Simulation summary

ωB97M-V//ωB97X-D3(BJ) predicts that the gas-phase dissociation SiEt(NMe2)2⁺ → Si(NMe2)2 + C2H5⁺ (remark: not checked against measurements) has an E_diss at 0 K of 4.49 eV. ωB97M-V/SMD//B3LYP-D4 predicts that the second transition state in the aqueous cleavage of the Si-N bond of Si(NH2)(OH)2-NHSiH3 (a cluster model of silicon nitride) by HF (3 further explicit waters, etchant at 1 mol/L, associative path; at this point: H transfer) has a Wiberg bond index (WBI) for the Si-N bond to the departing group of 0.53, a partial charge on the central Si from IAO population analysis of 1.87 e and an IAO charge q(N) of the leaving atom of -1.03 e. HSE06 on r2SCAN geometries gives an H atom (neighbours Ga at 1.60 Å (which has 3 O), In at 1.89 Å (5 O); nearest O at 2.53 and 2.63 Å) at an O vacancy holding one H (charge +1; as H on metal; the missing O was bonded to 2 In and 1 Ga; nearest metals Ga at 1.7 Å, In at 2.1 Å, In at 3.3 Å, In at 3.5 Å and Ga at 3.6 Å) in a-In–Ga–Zn–O with cation ratio In:Ga:Zn = 2:3:1 (remark: such values missed their lab check, which had only other elements; a learned potential made the glass) a ²H C_Q of 0.097 MHz and an EFG asymmetry parameter η of 0.15. DFT (r2SCAN) predicts that one N atom replacing one O atom in amorphous In-Ga-Zn oxide (In:Ga:Zn atomic ratio 1:1:4) (charge 0, with N bonded to Ga at 1.88 Å, Zn at 1.94 Å, In at 2.16 Å) (remark: a learned potential made the glass) has an atoms-in-molecules (AIM) charge on that nitrogen atom of -1.16 e. ωB97M-V//ωB97X-D3(BJ) gives gaseous ZnEt2(thf) (name: diethyl(tetrahydrofuran)zinc) (remark: not checked against measurements) a vertical ionization energy of 8.07 eV and an AIE of 7.18 eV. ωB97M-V with measured sublimation enthalpies gives the reaction 2 AlH3(N(CH3)3)(g) + MoI4(g) → Mo(s) + 2 AlHI2(g) + 2 N(CH3)3(g) + 2 H2(g) (remark: this method missed its lab check) a Δ_rH(298 K) of -3.06 eV. hybrid DFT (HSE06) predicts that the oxygen-vacancy pair (O_N–V_Si) in sinoite (Si2N2O) (charge -2, spin 1/2, about C1 symmetry, nucleus: N with 2 Si at 1.63 to 1.64 Å, 2.93 Å from the atom with the most spin) has an isotropic part of the nitrogen-14 hyperfine tensor of 19.3 MHz, an axial part b of the ¹⁴N hyperfine interaction (A∥ = a_iso + 2b) of 2.82 MHz, a ¹⁴N nuclear quadrupole coupling constant of -1.21 MHz, an EFG asymmetry parameter η of 0.43, a spin-up minus spin-down electron count in the atom's Voronoi cell of 0.058 electrons and a s-orbital spin population in the atom's PAW sphere of 0.007 electrons. optB88-vdW//rev-vdW-DF2 predicts that AlH(CH3)F(ads) → Al(CH3)F(ads) + H(ads) on Al-terminated Al3Ta(110) (remark: the same calculation in rev-vdW-DF2 missed its lab check; the top lies below the separated reactants or products) has an activation barrier relative to the adsorbed reactant of 0.65 eV and a transition-state energy referenced to the vapour-phase reactant of -1.35 eV. a collision-limit estimate on r2SCAN-D4//PBE0-D3(BJ) predicts that the gas-phase reaction AlFCl2 → AlCl2 + F (remark: not checked against measurements) has a log10 of an upper bound on the high-pressure rate constant in s⁻¹ at 200 °C of -51.9, a log10 of an upper bound on the high-pressure rate constant in s⁻¹ at 300 °C of -39.9 and a log10 of an upper bound on the high-pressure rate constant in s⁻¹ at 400 °C of -31.5. transition-state theory on rev-vdW-DF2//r2SCAN+rVV10 predicts that MoCl5 adsorbed on a full inhibitor layer of aniline (bound by aniline → C6H6N* + ½ H2; 4.5 per nm²) on bare TiN(100) (1.78 nm² cell) (remark: not checked against measurements; it binds more strongly between the inhibitors; its electronic state is in doubt; the adsorbed precursor is ionized, so this holds only at about one per cell; with estimated vibrations) has an Arrhenius activation energy of molecular desorption at 400 °C of 0.81 eV, a log10[k_des,mol (s⁻¹)] at 250 °C of 9.0, a log10[k_des,mol (s⁻¹)] at 400 °C of 10.8 and a log10[k_des,mol (s⁻¹)] at 550 °C of 11.9. r2SCAN-D4//ωB97X-D3(BJ) predicts that the gas-phase dissociative ionization e⁻ + BH2(vinyl) → BH2 + C2H3⁺ + 2 e⁻ (remark: not checked against measurements) has a reaction threshold energy from thermochemistry at 0 K of 13.45 eV. transition-state theory on r2SCAN-D4//PBE0-D3(BJ) predicts that the gas-phase reaction Ga(nBu)Cl2 → GaHCl2 + C4H8 (C4H8: 1-butene) (remark: not checked against measurements) has a common logarithm of the unimolecular rate coefficient in the high-pressure limit (s⁻¹), 200 °C of -5.2, a common logarithm of the unimolecular rate coefficient in the high-pressure limit (s⁻¹), 300 °C of -2.0 and a common logarithm of the unimolecular rate coefficient in the high-pressure limit (s⁻¹), 400 °C of 0.3.